Simulation summary

H3F6N (P1) by the Bethe-Salpeter equation for an X-ray absorption spectrum (on r2SCAN's bands) -> N K-edge XANES first-peak cross section (BSE) 24.801 Mb
NOBrF4 (I4cm) by the Bethe-Salpeter equation for an X-ray absorption spectrum (on r2SCAN's bands) -> N K-edge XANES first-peak cross section (BSE) 16.994 Mb
NF6H (I-4m2) by the Bethe-Salpeter equation for an X-ray absorption spectrum (on r2SCAN's bands) -> N K-edge XANES first-peak cross section (BSE) 30.466 Mb
NO2H3F4 (Cm) by the Bethe-Salpeter equation for an X-ray absorption spectrum (on r2SCAN's bands) -> N K-edge XANES first-peak cross section (BSE) 15.553 Mb
bromine nitrate (P21) by the Bethe-Salpeter equation for an X-ray absorption spectrum (on r2SCAN's bands) -> N K-edge XANES first-peak cross section (BSE) 7.210 Mb
CuNBr (P-3m1) by the Bethe-Salpeter equation for an X-ray absorption spectrum (on r2SCAN's bands) -> N K-edge XANES first-peak cross section (BSE) 10.903 Mb
(NF3)(BrF5) (Cm) by the Bethe-Salpeter equation for an X-ray absorption spectrum (on r2SCAN's bands) -> N K-edge XANES first-peak cross section (BSE) 24.654 Mb
(HF)(NF3) (Cmc21) by the Bethe-Salpeter equation for an X-ray absorption spectrum (on r2SCAN's bands) -> N K-edge XANES first-peak cross section (BSE) 24.9 Mb